First-principles data

r²SCAN+U run on monoclinic CrMn5O8 in C2/m finished: average atomic basin volume of manganese from Bader analysis = 9.5 Å³, average atomic basin volume of chromium from Bader analysis = 7.8 Å³, average atomic basin volume of oxygen from Bader analysis = 12.5 Å³
r²SCAN+rVV10 run on HgCdTe2 in Pmn21 finished: average atomic basin volume of mercury from Bader analysis = 29.7 Å³, average atomic basin volume of cadmium from Bader analysis = 24.6 Å³, average atomic basin volume of tellurium from Bader analysis = 42.1 Å³
r²SCAN+rVV10 run on Sr8Pd2P in C2/m finished: average atomic basin volume of strontium from Bader analysis = 36.0 Å³, average atomic basin volume of palladium from Bader analysis = 61.0 Å³, average atomic basin volume of phosphorus from Bader analysis = 45.3 Å³
r2SCAN run on monoclinic AgAu4Sn in C2/m finished: average atomic basin volume of silver from Bader analysis = 15.8 Å³, average atomic basin volume of gold from Bader analysis = 19.4 Å³, average atomic basin volume of tin from Bader analysis = 17.4 Å³
r2SCAN run on Li4RhSiO6 in C2 finished: average atomic basin volume of lithium from Bader analysis = 2.8 Å³, average atomic basin volume of rhodium from Bader analysis = 10.8 Å³, average atomic basin volume of silicon from Bader analysis = 2.6 Å³, average atomic basin volume of oxygen from Bader analysis = 12.4 Å³
r²SCAN+rVV10 run on triclinic C26H26N2S4 in P1 finished: average atomic basin volume of carbon from Bader analysis = 10.0 Å³, average atomic basin volume of hydrogen from Bader analysis = 6.8 Å³, average atomic basin volume of nitrogen from Bader analysis = 11.2 Å³, average atomic basin volume of sulfur from Bader analysis = 25.3 Å³
r2SCAN run on orthorhombic AlCm3S6 in Cmc21 finished: average atomic basin volume of aluminum from Bader analysis = 5.3 Å³, ⟨V_Bader⟩(Cm) = 19.7 Å³, average atomic basin volume of sulfur from Bader analysis = 29.3 Å³
r2SCAN run on cubic Cr4PdRh in F-43m finished: average atomic basin volume of chromium from Bader analysis = 11.3 Å³, average atomic basin volume of rhodium from Bader analysis = 18.6 Å³, average atomic basin volume of palladium from Bader analysis = 17.9 Å³